Calculated properties

## Q³ α-cristobalite SiO2(101) surface (4.9 SiOH nm⁻²), band of the bend of OH bonded to Si (mixed with the Si-O stretch of OH bonded to Si; motion of the slab's own bonds; the higher in wavenumber of 2 such; one mode per cell) at the reacting site before the step O-HfCl3* + Me2NNH2 → O-HfCl2(NHNMe2)* + HCl (earlier: HfCl4 binds at O-H and loses Cl as HCl), 1.6 nm² cell
r²SCAN+rVV10 results
remark: not checked against measurements
infrared band strength per cell for out-of-plane polarisation: 0.3 km/mol

## Au [Fm-3m], C migration by the interstitial mechanism, path: the lowest for long-range travel
RPBE results
remark: the same calculation in PBEsol missed its lab check
lowest principal value of the migration dipole tensor, P_saddle − ⟨P_ground⟩ with the ground state averaged over its orientations (positive when it dilates the lattice): -3.3 eV
ΔP_2 (ΔP_1 ≤ ΔP_2 ≤ ΔP_3), principal values of the saddle-point elastic dipole minus the orientation-averaged ground-state dipole, positive = expansive: 0.6 eV
largest principal value of the saddle-point elastic dipole tensor relative to the orientationally averaged ground-state dipole tensor (positive for lattice expansion): 0.6 eV